{"formula": "bare InAs(110)", "case": "reaction MoO2Cl2 → MoO2Cl* + Cl* (dissociative adsorption), 1.57 nm² cell", "xc": "r2SCAN+rVV10", "Mo-As bond length of the newly formed bond in the product [Å]": 2.45, "Cl-In bond length of the newly formed bond in the product [Å]": 2.38}
{"formula": "clean GaAs(110)", "case": "reaction MoO2Cl2 → MoO2Cl* + Cl* (dissociative adsorption), surface cell area 1.35 nm²", "xc": "r2SCAN+rVV10", "Mo-As bond length of the newly formed bond in the product [Å]": 2.46, "Cl-Ga bond length of the newly formed bond in the product [Å]": 2.18}